Simulation summary

| Crystal | Symmetry | System | Method | Result |
|---|---|---|---|---|
| tetragonal BaAgGa$_3$ | I4mm | neutral vacancy on the Ba sublattice (V$_{Ba}$), 25-atom simulation cell | SCAN+rVV10 | density of electronic states g(E) within roughly 0.4 eV on either side of the Fermi level 0.426 states/eV per atom |
| triclinic BaBiO$_3$ | P-1 | Ge on the Bi site (Ge$_{Bi}$) (site 2 of 2), substitution level 1/6 | TM | density of electronic states g(E) within roughly 0.4 eV on either side of the Fermi level 0.099 states/eV per atom |
| AlB2-type CrB$_2$ | - | Be on the Cr site (Be$_{Cr}$), substitution level 1/8 | HSE06 | density of electronic states g(E) within roughly 0.4 eV on either side of the Fermi level 0.153 states/eV per atom; spin polarisation in the vicinity of the Fermi level 16.66 %; cell spin magnetic moment 15.92 μ_B; max. atomic spin moment m$_s$ 2.491 μ_B |
| monoclinic Y$_3$Cu$_4$Si$_2$ | C2/m | neutral vacancy on the Y sublattice (V$_{Y}$) (site 2 of 2), 27-atom simulation cell | GAM | density of electronic states g(E) within roughly 0.4 eV on either side of the Fermi level 0.553 states/eV per atom |
| cubic MgGa$_{12}$ | Im-3 | neutral antisite Ga on the Mg sublattice (Ga$_{Mg}$), 52-atom simulation cell | PBEsol | density of electronic states g(E) within roughly 0.4 eV on either side of the Fermi level 0.405 states/eV per atom |
| L10 FePt | P4/mmm | Cu on the Fe site (Cu$_{Fe}$), substitution level 1/16 | PBEsol | density of electronic states g(E) within roughly 0.4 eV on either side of the Fermi level 0.787 states/eV per atom; spin polarisation in the vicinity of the Fermi level -33.05 %; cell spin magnetic moment 49.47 μ_B; max. atomic spin moment m$_s$ 2.993 μ_B |
| TiCu2Ni3 | Imm2 | - | PBEsol | density of electronic states g(E) within roughly 0.4 eV on either side of the Fermi level 0.745 states/eV per atom; Voigt–Reuss–Hill shear modulus 86.76 GPa; modulus of elasticity (Hill average) 226.5 GPa; ω$_{max}$(Γ) of the simulation cell 447.0 cm-1; enthalpy of mixing ΔH$_{mix}$ from the F-43m end members TiCu$_5$ and TiNi$_5$ 3.048 meV per atom; Poisson's ratio ν$_H$ in the Hill approximation 0.305 |
| monoclinic FrTl$_2$In | P2$_1$/m | - | SG4 | density of electronic states g(E) within roughly 0.4 eV on either side of the Fermi level 0.494 states/eV per atom |
| hexagonal AuCu$_5$ | P-62m | neutral vacancy on the Cu sublattice (V$_{Cu}$) (next to 2 Au and 10 Cu), 36-atom simulation cell | HSE06 | density of electronic states g(E) within roughly 0.4 eV on either side of the Fermi level 0.232 states/eV per atom |
| tetragonal LaHf$_2$Pd$_9$ | P4/mmm | Ti on the Hf site (Ti$_{Hf}$), substitution level 1/4 | HSE06 | density of electronic states g(E) within roughly 0.4 eV on either side of the Fermi level 0.120 states/eV per atom |
| Pt4Ni4Ge5Si3 | Cm | neutral Ge vacancy (site 3 of 4), 32-atom cell | HSE06 | density of electronic states g(E) within roughly 0.4 eV on either side of the Fermi level 0.234 states/eV per atom |
| Ba2MgAl3Ge4 | P-4m2 | neutral Al vacancy (4-fold site), 30-atom cell | SCAN | density of electronic states g(E) within roughly 0.4 eV on either side of the Fermi level 0.181 states/eV per atom |
| tetragonal Ca$_2$Pt$_2$Pd$_2$P$_3$ | I-4m2 | neutral antisite Ca on the Pt sublattice (Ca$_{Pt}$), 36-atom simulation cell | MS2 | density of electronic states g(E) within roughly 0.4 eV on either side of the Fermi level 0.348 states/eV per atom |
| tetragonal Ta$_2$Al | I4$_1$/amd | Ti on the Ta site (Ti$_{Ta}$) (next to 6 Al and 6 Ta), substitution level 1/16 | r2SCAN+SOC | density of electronic states g(E) within roughly 0.4 eV on either side of the Fermi level 0.508 states/eV per atom |
| orthorhombic Nb$_2$Pd$_4$InGa | Pmmm | Zn on the Pd site (Zn$_{Pd}$), substitution level 1/16 | HSE06 | density of electronic states g(E) within roughly 0.4 eV on either side of the Fermi level 0.516 states/eV per atom |
| orthorhombic Ba$_5$Ge$_2$Bi | Fmmm | Si on the Ge site (Si$_{Ge}$), substitution level 1/8 | r2SCAN+SOC | density of electronic states g(E) within roughly 0.4 eV on either side of the Fermi level 0.439 states/eV per atom |
| orthorhombic Y$_6$RuRh$_5$ | Cmmm | neutral antisite Ru on the Y sublattice (Ru$_{Y}$) (next to 6 Rh and 2 Ru), 36-atom simulation cell | SG4 | density of electronic states g(E) within roughly 0.4 eV on either side of the Fermi level 0.610 states/eV per atom |
| monoclinic Co$_3$TlInO$_8$ | Cm | - | r2SCAN | density of electronic states g(E) within roughly 0.4 eV on either side of the Fermi level 0.507 states/eV per atom; spin polarisation in the vicinity of the Fermi level -44.53 %; Voigt–Reuss–Hill shear modulus 54.99 GPa; modulus of elasticity (Hill average) 149.7 GPa; max. atomic spin moment m$_s$ 0.326 μ_B; enthalpy of mixing ΔH$_{mix}$ from the C2/m end members Co$_3$In$_2$O$_8$ and Co$_3$Tl$_2$O$_8$ 4.758 meV per atom |
| tetragonal Ta$_5$Mo | P4/mmm | - | mBEEF | density of electronic states g(E) within roughly 0.4 eV on either side of the Fermi level 1.137 states/eV per atom |
| orthorhombic TaRuP | Pnma | neutral vacancy on the Ta sublattice (V$_{Ta}$), 24-atom simulation cell | r2SCAN+SOC | density of electronic states g(E) within roughly 0.4 eV on either side of the Fermi level 0.462 states/eV per atom |
| MnGaAl | Amm2 | Fe substituting for Mn, 1 in 12 | r2SCAN | density of electronic states g(E) within roughly 0.4 eV on either side of the Fermi level 0.413 states/eV per atom; spin polarisation in the vicinity of the Fermi level -14.33 %; cell spin magnetic moment 23.29 μ_B; max. atomic spin moment m$_s$ 2.623 μ_B |
| tetragonal MoCoNi$_2$ | I4/mmm | neutral vacancy on the Co sublattice (V$_{Co}$), 36-atom simulation cell | HSE06 | density of electronic states g(E) within roughly 0.4 eV on either side of the Fermi level 0.557 states/eV per atom |
| Ca3Mg2Al | P2/m | - | HSEsol | density of electronic states g(E) within roughly 0.4 eV on either side of the Fermi level 0.572 states/eV per atom |
| hexagonal Pt$_2$SnBi | P-6m2 | - | HSE06 | density of electronic states g(E) within roughly 0.4 eV on either side of the Fermi level 0.353 states/eV per atom |